First-principles data

Task: estimate the HSE result for a (010)-oriented Ir5Pt surface [Cmmm] (5.8 Å slab).
Answer: density of states within about 0.2 eV of the Fermi level 1.020 states/eV per atom

Q: What does r²SCAN give for a (010)-oriented Ca2Mg3Au2Ga surface [Cm] (8.7 Å slab) (remark: doubtful)?
A: The density of states within about 0.2 eV of the Fermi level is 0.563 states/eV per atom.